Simulation summary

| Formula | Space group | Case | Theory | Result |
|---|---|---|---|---|
| MnK2I5Br | I4mm | in the Rb2MnI5Br lattice | HSE06 hybrid DFT | calculated VBM–CBM gap 0.00 eV |
| PtCo2Nb | Fm-3m | - | DFT (PBEsol) | total magnetic moment per atom 0.17 μ_B/atom |
| VCu2 | Immm | - | HSE06 hybrid DFT | average volume per atom 12.1 A^3/atom |
| BaSeBr | Immm | -1.5% [010] uniaxial strain | DFT (PBEsol) | lowest ω_opt(Γ) (< 0 if imaginary) 39.96 1/cm; mean clamped-ion dielectric constant 4.096; isotropically averaged refractive index n(λ → ∞) 2.024 |
| WHfNbO6 | P1 | on the lattice of WHfTiO6 | DFT-LDA | calculated VBM–CBM gap 0.00 eV |
| boron subphosphide | R-3m | at 15 GPa | r2SCAN meta-GGA | average volume per atom 8.2 A^3/atom |
| GaCl2I | P-1 | - | rVV10 | lowest ω_opt(Γ) (< 0 if imaginary) 35.65 1/cm |
| NbTaGe | Fmmm | +2% uniaxial deformation along [001], cell otherwise fixed | r2SCAN meta-GGA | lowest ω_opt(Γ) (< 0 if imaginary) 72.76 1/cm |